DFT results

compound & space group & case & method & result \\
\hline
Mo3Ru2Ni & P-6m2 & (11-20) surface, 8.2 Å film & HISS & E_vac − EF 4.13 eV \\
Ba4 Ca1 Sr3 Te8 & R-3m, no. 166 & - & PBEsol & heat of formation -1.74 eV per atom \\
ordered Mo0.5W1.5S3 & Pm, no. 6 & - & r2SCAN & density of states within about 0.4 eV of the Fermi energy 0.327 states/eV per atom; mixing energy relative to Mo2S3 and W2S3 in the P21/m structure -11.17 meV atom⁻¹ \\
Co6 Cu1 Ni3 & Amm2, no. 38 & - & PBEsol+DMFT & calculated energy gap 0.00 eV \\